At the DFT (r2SCAN) level, C_i near the SiO2/4H-SiC(1-100) interface (1.0 Å into the amorphous SiO2 from interface 2, bonded to 1 C + 1 O at charge +2, bonded to 1 C + 1 O + 1 Si at charge -2) (remark: one site in one model; includes a wider rearrangement of the stack; the defect moves or rebonds away from this site; not converged with the cell's size; the same calculation in HSE06 missed its lab check) shows a Hubbard U of the defect level, U_eff, with q = +1 as the middle charge state of -0.31 eV, a Hubbard U of the defect level, U_eff, with q = 0 as the middle charge state of 3.78 eV and a Hubbard U of the defect level, U_eff, with q = -1 as the middle charge state of -0.06 eV.